When a neutral Al antisite on the Ti site in TiRhCuAl (space group F-43m) (32-atom cell) is calculated with r²SCAN+D3(BJ), the density of states N(E) averaged over approximately EF ± 0.4 eV is 0.594 states/eV per atom.
We ran DFT (r2SCAN) on Ni substituting for Pd (12-fold site) in Pd5HgAs (space group P4/mmm) (1 in 20) (remark: doubtful: the average over energy may be far from the value at the Fermi level itself, and can even change the other way) and found that its density of states N(E) averaged over approximately EF ± 0.4 eV is 0.520 states/eV per atom.
When a neutral Se antisite on the As site in Y4AsPSe2 (space group P2/m) (32-atom cell) is calculated with r²SCAN+SOC, the density of states N(E) averaged over approximately EF ± 0.4 eV is 0.327 states/eV per atom.
When a neutral vacancy on the O sublattice in Ca2BiO4 (space group Fd-3m) (56-atom cell) is calculated with HSEsol, the density of states N(E) averaged over approximately EF ± 0.4 eV is 0.262 states/eV per atom.
We ran DFT (r2SCAN) on a neutral vacancy on the Ga sublattice (site 3 of 5) in Y3TiGa12 (space group P4/mmm) (32-atom cell) and found that its density of states N(E) averaged over approximately EF ± 0.4 eV is 0.390 states/eV per atom.
We ran BEEF-vdW on Hf substituting for Nb (next to 1 C and 5 N) in Ti5Nb3C2N6 (space group Pm) (1 in 6) and found that its density of states N(E) averaged over approximately EF ± 0.4 eV is 0.405 states/eV per atom.
We ran hybrid DFT (HSE06) on Yb4Os7Ge6 (space group Im-3m) and found that its density of states N(E) averaged over approximately EF ± 0.4 eV is 0.587 states/eV per atom.
We ran DFT (PBEsol) on TaTi3Ru2Rh2Co4Al4 (space group Fmm2) and found that its density of states N(E) averaged over approximately EF ± 0.4 eV is 0.685 states/eV per atom and its alloy formation enthalpy from the P-4m2 parent compounds Ti2RuRhCo2Al2 and Ta2RuRhCo2Al2 is 0.340 meV atom⁻¹.
We ran DFT (PBEsol) on Ni2BiSbP2 (space group P21) and found that its density of states N(E) averaged over approximately EF ± 0.4 eV is 0.425 states/eV per atom.
We ran DFT (r2SCAN) on a neutral Y-on-Au antisite (next to 6 Au and 8 Y) in Y4Au5In (space group P4/mmm) (40-atom cell) (remark: doubtful: the average over energy may be far from the value at the Fermi level itself, and can even change the other way) and found that its density of states N(E) averaged over approximately EF ± 0.4 eV is 0.606 states/eV per atom.
When Na substituting for Li in LiRuO3 (space group R-3c) (1 in 8) is calculated with DFT (PBEsol) (remark: doubtful: a missing or small moment may come from starting with too little spin, or none), the density of states N(E) averaged over approximately EF ± 0.4 eV is 0.622 states/eV per atom.
When the neutral C interstitial in CuAl7 (space group P1) (32-atom cell) is calculated with DFT (LDA), the density of states N(E) averaged over approximately EF ± 0.4 eV is 0.359 states/eV per atom.
When a neutral Nb-on-Mo antisite in NbMoO4 (space group I-4m2) (30-atom cell) is calculated with rev-vdW-DF2+U, the density of states N(E) averaged over approximately EF ± 0.4 eV is 0.176 states/eV per atom.
When SrAuZn2Ge (space group Fmm2) is calculated with r²SCAN-L, the density of states N(E) averaged over approximately EF ± 0.4 eV is 0.309 states/eV per atom.
When La2Pd3AuP4 (space group P-4m2) is calculated with DFT (r2SCAN), the density of states N(E) averaged over approximately EF ± 0.4 eV is 0.325 states/eV per atom.
We ran hybrid DFT (HSE06) on Pd3Se (space group I-4) and found that its density of states N(E) averaged over approximately EF ± 0.4 eV is 0.288 states/eV per atom.
When a neutral Pd interstitial in Pd2SnSe3 (space group P-3) (36-atom cell) is calculated with HSEsol, the density of states N(E) averaged over approximately EF ± 0.4 eV is 0.418 states/eV per atom.
We ran DFT (r2SCAN) on Sr2Zn4AlSn3 (space group P-4m2) (remark: doubtful) and found that its density of states N(E) averaged over approximately EF ± 0.4 eV is 0.196 states/eV per atom.
We ran hybrid DFT (HSE06) on BaPtGa3 (space group I4mm) and found that its density of states N(E) averaged over approximately EF ± 0.4 eV is 0.407 states/eV per atom.
When Mg3IrZn8 (space group P3m1) is calculated with optPBE-vdW, the density of states N(E) averaged over approximately EF ± 0.4 eV is 0.270 states/eV per atom.
We ran SCAN+rVV10 on Co substituting for Cr in L12 CrPt3 (space group Pm-3m) (1 in 8) (remark: doubtful: the run may have ended in a false, metastable or unconverged electronic or spin state) and found that its density of states N(E) averaged over approximately EF ± 0.4 eV is 1.090 states/eV per atom, its spin polarization P close to the Fermi level is 31.75 %, its total spin magnetic moment of the cell is 25.72 μ_B and its largest on-site spin moment is 3.191 μ_B.
We ran DFT (r2SCAN) on Ba3YSb2O9 (space group P-3m1) and found that its density of states N(E) averaged over approximately EF ± 0.4 eV is 0.081 states/eV per atom.
We ran rev-vdW-DF2 on Pb substituting for Cr in PdCr2Te4 (space group I41/amd) (1 in 8) and found that its density of states N(E) averaged over approximately EF ± 0.4 eV is 0.514 states/eV per atom, its spin polarization P close to the Fermi level is 18.33 %, its total spin magnetic moment of the cell is 16.95 μ_B and its largest on-site spin moment is 2.839 μ_B.
When Mn substituting for Co (site 1 of 2) in Sr2Co2O5 (space group Cm) (1 in 8) is calculated with hybrid DFT (HSE06), the density of states N(E) averaged over approximately EF ± 0.4 eV is 0.067 states/eV per atom, the spin polarization P close to the Fermi level is 62.38 %, the total spin magnetic moment of the cell is 18 μ_B and the largest on-site spin moment is 3.089 μ_B.